| Compound | Symmetry | Case | Functional | Remark | Result |
|---|---|---|---|---|---|
| monoclinic zirconium(IV) oxide | P2_1/c, No. 14 | Cl substituting for O, charge +3, on the O site with 3 Zr at 2.05 to 2.16 Å, atom: Zr with 6 O at 2.00 to 2.30 Å and 1 Cl at 2.50 Å, 2.4 Å from the defect | r2SCAN ΔSCF | such values missed their lab check, which had only other elements; metastable, as the same atoms form a lower defect | EB(Zr 3d) − EB(Zr 3d, perfect crystal) 0.72 eV; initial-state Zr 3d binding-energy shift with respect to the pristine crystal 0.76 eV; final-state contribution to the Zr 3d core-level shift relative to the perfect crystal -0.04 eV |
| o-phase Hf0.5Zr0.5O2(100) on an amorphous SiO2 layer | - | Zr atom (bonded to 6 O at 2.02 to 2.52 Å and 1 F at 2.12 Å; bonded to the added F; 1.4 Å into the orthorhombic Hf0.5Zr0.5O2 from the interface) at an O vacancy with added F (charge +1; 0.4 Å into the orthorhombic Hf0.5Zr0.5O2 from the interface) in a stack | PBEsol ΔSCF on HSE06 geometries | atoms' shifts narrowly missed their lab check; one small model of the interface; the alloy is an ordered stand-in | Zr 3d CLS referenced to the mean line inside the orthorhombic Hf0.5Zr0.5O2 without the defect 0.68 eV; Zr 3d initial-state shift relative to the mean line in orthorhombic-phase Hf0.5Zr0.5O2 without the defect 0.57 eV; total minus initial-state Zr 3d binding-energy shift, both referenced to the average inside orthorhombic Hf0.5Zr0.5O2 without the defect 0.11 eV |